First-principles data

r²SCAN+rVV10 predicts that Ba2SiSe4 (space group Pnma) has a me*[010] of 0.30 mₑ, an electron effective mass along c of 0.58 mₑ and an effective mass of electrons along the crystallographic a axis of 3.5 mₑ.

r²SCAN shifted to the HSE06 gap+SOC gives TlLaTeS (space group R-3m) a calculated onset energy in excess of the band gap Eg of 0.20 eV, a direct absorption edge (α = 10 μm⁻¹) of 2.33 eV, a direct optical absorption coefficient α at λ = 589 nm of 3.1 per μm and an ideal solar cell efficiency η (thickness L = 0.5 μm, direct absorption) of 22.7 %.